Computed values

[r²SCAN+rVV10] pristine iridium (111) substrate, Cl atom (bonded to 3 Ir of the surface) of reacted SiMe2Cl2 (split into C2H6ClSi (on Ir) and Cl (on Ir)), at a coverage of 0.98/nm² (remark: other products may be lower): minimum adsorbate–substrate bond length d(Cl–Ir) = 2.44 angstrom, largest Cl(adsorbate)–Ir(surface) bond distance = 2.52 angstrom, height above the topmost non-hydrogen atom of the adsorbate-free surface = 1.9 angstrom